{"compound": "monoclinic PtPd3Ge4", "space_group": "No. 6", "system": "H_i×, calculated in a cell of 32 atoms", "method": "DFT (PBE)", "largest displacement magnitude among host-lattice atoms [Å]": 0.184}
{"compound": "cubic rhodium metal(001) surface", "space_group": "No. 225", "system": "film 5.7 angstroms in thickness", "method": "PW91", "N(E) within ~0.2 eV of E_F [states/eV per atom]": 1.602}
{"compound": "monoclinic Pd8SnPb3Ge4", "space_group": "No. 8", "method": "DFT-LDA", "N(E) within ~0.4 eV of E_F [states/eV per atom]": 0.303, "energy of mixing ΔE_mix (reference states: Pd2SnGe and Pd2PbGe, both in space group Pmn21) [meV/atom]": 2.611}
{"compound": "monoclinic InGaPAs", "space_group": "No. 8", "system": "P_i×, calculated in a cell of 36 atoms", "method": "DFT (PBE)", "cell spin magnetic moment [Bohr magnetons]": 0.973, "max. atomic spin moment m_s [Bohr magnetons]": 0.148}